Calculated properties

Q: What does PBEsol give for Lu2AlSi2 [Immm] (r2SCAN structure, axes a < b < c)?
A: The ρλ along the a axis at constant λ is 16.7 ×10⁻¹⁶ Ω m², the ρλ along the b axis at constant λ is 9.66 ×10⁻¹⁶ Ω m², the (ρ₀λ)_c, constant mean free path is 25.6 ×10⁻¹⁶ Ω m² and the ρλ (constant λ, from direction-averaged σ) is 14.8 ×10⁻¹⁶ Ω m².

Q: What does r²SCAN+rVV10 give for HCOOH on Cl-terminated Si0.5Ge0.5(100)-(2×1), with one Cl per dimer atom (non-dissociative adsorption, θ = 0.82 nm⁻²) (remark: one random arrangement of the alloy)?
A: The shortest hydrogen bond donated by the adsorbate's O-H group, H···Cl distance is 2.16 Å, the largest adsorption-induced change in C-O bond length is -0.029 Å, the largest adsorption-induced change in O-H bond length is 0.013 Å and the largest adsorption-induced change in C-H bond length is -0.004 Å.

Q: What does r²SCAN + Boltzmann transport with a constant mean free path give for titanium silicon carbide MAX phase (cell and coordinates from the r²SCAN meta-GGA) (remark: not checked against measurements)?
A: The three-axis average of the transverse orbital MR at a field-mean free path product of 100 T nm is 0.99 %, the three-axis average of the transverse orbital MR at a field-mean free path product of 1000 T nm is 19 %, the orbital magnetoresistance with field parallel to current (average of three axes, B times mean free path = 100 T nm) is 0.35 % and the orbital magnetoresistance with field parallel to current (average of three axes, B times mean free path = 1000 T nm) is 5.2 %.

Task: estimate the LAK on r²SCAN geometries result for monoclinic β-Ga2O3 (C2/m) with 2.5% of the Ga atoms replaced by W (9.5×10²⁰ cm⁻³) (ordered array of neutral impurities, 6 nearest-neighbor O, pure host's r2SCAN lattice, spin-orbit coupling neglected) (remark: not checked against measurements; dopant states pin the Fermi level, so the carrier count is an estimate).
Answer: mean energy of the majority-spin W d level in the conduction band (above the valence band edge) 3.40 eV, bottom of the majority-spin W d level in the conduction band (above the valence band edge) 3.36 eV, top of the majority-spin W d level in the conduction band (above the valence band edge) 3.45 eV, filling of the majority-spin W d level in the conduction band 96 % and share on W of the majority-spin W d level in the conduction band 78 %